First-principles data

## tetragonal NiTiZr2 [P4mm, #99]
r2SCAN meta-GGA results
remark: metallic, and in good metals electrons carry most of the heat
electronic thermal conductivity by Wiedemann Franz at 300 K (PBEsol): 10 W/(m K)
bulk over shear modulus: 3.05
longitudinal sound speed: 5.05 km/s
transverse sound speed: 2.41 km/s
mean sound speed: 2.71 km/s
Debye temperature: 308 K
minimum lattice thermal conductivity: 0.80 W/(m K)

## monoclinic SnWP2O8 [C2/m, #12]
r2SCAN+U results
electrons per atom (filled shells, P 3p): 1.0
band centre from the valence band top (filled shells, P 3p): -6.85 eV
electrons per atom (filled shells, O 2p): 5.0
band centre from the valence band top (filled shells, O 2p): -4.70 eV